First-principles data

a test of r2SCAN's magnetic order (no splitting calculated) run on Cu1 Hg1 O2 (P2₁/c) finished: average altermagnetic spin splitting (HSE06) = 0.000 eV
a study of an altermagnet's splitting in HSE06 (with r2SCAN's k-mesh correction) run on Ba4Sm4Zn2Ni2Mn2Fe2O21 (P-4m2) (remark: from a coarse k-mesh) finished: average altermagnetic spin splitting (HSE06) = 0.101 eV